{"formula": "Pb4SSe2Te", "sg": "P4/mmm", "xc": "DFT (r2SCAN)", "formation energy from the elements [eV/atom]": -0.60}
{"formula": "Rb2CuRhF6", "sg": "Fm-3m", "xc": "DFT (r2SCAN)", "formation energy from the elements [eV/atom]": -2.29}
{"formula": "C10H5ClS3", "sg": "P-1", "xc": "r2SCAN+D3(BJ)", "formation energy from the elements [eV/atom]": 0.05}
{"formula": "Pd6Pt", "sg": "C2/m", "xc": "hybrid DFT (HSE06)", "formation energy from the elements [eV/atom]": -0.01}
{"formula": "Pb2Mg2SSe3", "sg": "P3m1", "xc": "DFT (LDA)", "remark": "doubtful: it includes the strain energy of another functional's geometry", "formation energy from the elements [eV/atom]": -0.77}
{"formula": "CaAl2As2", "sg": "R-3m", "xc": "RPA@r2SCAN", "formation energy from the elements [eV/atom]": -0.82}
{"formula": "Pb2SnS3", "sg": "Amm2", "xc": "DFT (PBEsol)", "formation energy from the elements [eV/atom]": -0.52}
{"formula": "Y6ScInN8", "sg": "P2/m", "xc": "PET-OMat-S (machine-learned potential)", "formation energy from the elements [eV/atom]": -1.54}
{"formula": "KSrGeO3F", "sg": "P-6m2", "xc": "DFT (PBEsol)", "formation energy from the elements [eV/atom]": -2.22}
{"formula": "Zr2CrMnFe2", "sg": "Cmcm", "xc": "DFT (r2SCAN)", "remark": "doubtful", "formation energy from the elements [eV/atom]": -0.07}
{"formula": "BaLaNiPO6", "sg": "Cm", "xc": "GAM", "remark": "doubtful: it includes the strain energy of another functional's geometry", "formation energy from the elements [eV/atom]": -1.88}
{"formula": "BaYPb", "sg": "I4/mmm", "xc": "WC", "remark": "doubtful: it includes the strain energy of another functional's geometry", "formation energy from the elements [eV/atom]": -0.57}
{"formula": "HfW2CrN2", "sg": "P4mm", "xc": "hybrid DFT (HSE06)", "remark": "doubtful: it includes the strain energy of another functional's geometry", "formation energy from the elements [eV/atom]": -0.49}
{"formula": "Bi4P3Se", "sg": "Pm", "xc": "DFT (LDA)", "formation energy from the elements [eV/atom]": 0.06}
{"formula": "Hf2GaSi2", "sg": "Immm", "xc": "SCAN+rVV10", "remark": "doubtful: it includes the strain energy of another functional's geometry", "formation energy from the elements [eV/atom]": -0.59}
{"formula": "Cu7Tl", "sg": "Fm-3m", "xc": "DFT (PBEsol)", "formation energy from the elements [eV/atom]": 0.16}